SiO2 (amorphous, densified), one HCl molecule by transition-state theory on r2SCAN+rVV10 (remark: not checked against measurements; the glass is a bond-switching model; for the intact gas, which may also react with the glass; uncertain by an order of magnitude or more; a real film may be far more permeable; in some cells the top is approximate, as no saddle converged) -> log10 of the permeability in mol/(m s Pa) (dilute gas, 25 °C, median over 5 cells) -54.6, log10 of the permeability in mol/(m s Pa) (dilute gas, 200 °C, median over 5 cells) -40.4, log10 of the permeability in mol/(m s Pa) (dilute gas, 400 °C, median over 5 cells) -33.1, log10 of the permeability in mol/(m s Pa) (dilute gas, 900 °C, median over 5 cells) -25.7
BPSG with an atomic ratio B:P:Si = 3:2:14 (modeled as Si28B6P4O75), one NO molecule, at the bottleneck of one simulation cell, in a ring of 4 Si, 1 B, 2 P and 7 O atoms, centered 1.88 Å from the nearest atom of the unperturbed glass, shortest contact N–O 2.33 Å by transition-state theory on r2SCAN+rVV10 (remark: not checked against measurements; the glass is a bond-switching model; the search can miss sites where the gas takes an electron or reacts; uncertain by an order of magnitude or more; a real film may be far more permeable) -> log10 of the permeability in mol/(m s Pa) (that cell's, dilute gas, 25 °C) -32.6, log10 of the permeability in mol/(m s Pa) (that cell's, dilute gas, 200 °C) -26.4, log10 of the permeability in mol/(m s Pa) (that cell's, dilute gas, 400 °C) -23.2, log10 of the permeability in mol/(m s Pa) (that cell's, dilute gas, 900 °C) -19.9
SiO2 (amorphous, Si:OH = 6:1, model formula Si36O75H6), one N2 molecule, at the migration bottleneck of one glass model, inside a ring with 7 Si and 7 O members, centred 2.01 Å from the nearest atom before gas insertion, tightest contact 2.50 Å from guest N to host O by transition-state theory on r2SCAN+rVV10 (remark: not checked against measurements; the glass is a bond-switching model; uncertain by an order of magnitude or more; a real film may be far more permeable) -> log10 of the permeability in mol/(m s Pa) (that cell's, dilute gas, 25 °C) -34.7, log10 of the permeability in mol/(m s Pa) (that cell's, dilute gas, 200 °C) -27.4, log10 of the permeability in mol/(m s Pa) (that cell's, dilute gas, 400 °C) -23.6
a-Si4O5N2, one H2O molecule, bottleneck of one cell, ring = 8 Si + 4 N + 4 O, d(bottleneck center–nearest atom) = 1.59 Å in the unperturbed host, guest–host d_min = 1.38 Å for H···O by transition-state theory on r2SCAN+rVV10 (remark: not checked against measurements; a learned potential made the glass; for the intact gas, which may also react with the glass; uncertain by an order of magnitude or more; a real film may be far more permeable) -> log10 of the permeability in mol/(m s Pa) (that cell's, dilute gas, 200 °C) -27.0, log10 of the permeability in mol/(m s Pa) (that cell's, dilute gas, 400 °C) -23.9, log10 of the permeability in mol/(m s Pa) (that cell's, dilute gas, 900 °C) -20.7
hydrogenated amorphous silicon carbonitride (SiCN:H) with 39% H (modelled as Si36N22C28H54), one He atom, at one cell's bottleneck, centred 2.11 Å from the nearest atom of the undisturbed glass, closest contact He to H 2.24 Å by transition-state theory on r2SCAN+rVV10 (remark: not checked against measurements; the glass is a bond-switching model; uncertain by an order of magnitude or more; a real film may be far more permeable) -> log10 of the permeability in mol/(m s Pa) (that cell's, dilute gas, 25 °C) -13.9, log10 of the permeability in mol/(m s Pa) (that cell's, dilute gas, 200 °C) -13.4, log10 of the permeability in mol/(m s Pa) (that cell's, dilute gas, 400 °C) -13.2
amorphous SiOCN containing 11 atomic percent hydrogen (modeled as Si40O40N18C10H14), one H2O molecule by transition-state theory on rev-vdW-DF2 on r2SCAN+rVV10 geometries (remark: not checked against measurements; the glass is a bond-switching model; may hold only below about 10^1 Pa; for the intact gas, which may also react with the glass; uncertain by an order of magnitude or more; a real film may be far more permeable; in some cells the top is approximate, as no saddle converged) -> log10 of the permeability in mol/(m s Pa) (dilute gas, 25 °C, median over 5 cells) -19.6
a-C:H with a hydrogen content of 36 at.% (simulation cell C96H54), one triplet O2 molecule, bottleneck of one cell, d(center–nearest atom) = 1.8 Å in the unperturbed host, guest–host d_min = 1.86 Å for O···H by transition-state theory on r2SCAN+rVV10 (remark: not checked against measurements; the glass is a bond-switching model; the search can miss sites where the gas takes an electron or reacts; may hold only below about 10^5 Pa; another electronic state may be lower; a lower path may be missing; uncertain by an order of magnitude or more; a real film may be far more permeable) -> log10 of the permeability in mol/(m s Pa) (that cell's, dilute gas, 25 °C) -29.6
amorphous Si:H at 10 at.% H concentration (cell composition H12Si108), one Ar atom by transition-state theory on r2SCAN on r2SCAN+rVV10 geometries (remark: not checked against measurements; a learned potential made the glass; uncertain by an order of magnitude or more; a real film may be far more permeable) -> log10 of the permeability in mol/(m s Pa) (dilute gas, 25 °C, median over 5 cells) -89.5, log10 of the permeability in mol/(m s Pa) (dilute gas, 200 °C, median over 5 cells) -61.7, log10 of the permeability in mol/(m s Pa) (dilute gas, 400 °C, median over 5 cells) -47.6